First-principles data

Compound	Case	Functional	Remark	Standard redox potential (vs. SHE) [V]
the aqueous half-reaction [Co(C3H4N2)(H2O)5]³⁺ + e⁻ ⇌ [Co(C3H4N2)(H2O)5]²⁺	ligand, in any protonation state: imidazole	PBE0-D3(BJ)/SMD//B3LYP-D4 with 12 explicit outer waters	the method's mean absolute error on like measurements is 0.19 V; a species may have a lower form	1.71